First-principles data

| Formula | Space group | Theory | Remark | Formation energy [eV per atom] |
|---|---|---|---|---|
| HfWN2 | P3m1 | rSCAN | doubtful: it includes the strain energy of another functional's geometry | -0.78 |
| In4Al2NSb5 | P3m1 | SevenNet-0 (machine-learned potential) | - | 0.10 |
| Ca2TiNbO6 | P4/mmm | LAK | doubtful: it includes the strain energy of another functional's geometry | -3.26 |
| PNb2VO10 | Pm | PBE | - | -2.27 |
| TiNbN2 | P-6m2 | PET-OMAD-S (machine-learned potential) | - | -1.63 |
| Nb3AsP2 | C2 | PBE | doubtful: it includes the strain energy of another functional's geometry | -0.92 |
| AuCu3-type MgPd3 | - | SCAN | doubtful: it includes the strain energy of another functional's geometry | -0.48 |
| AuSn3 | P4/mmm | PBE | - | 0.16 |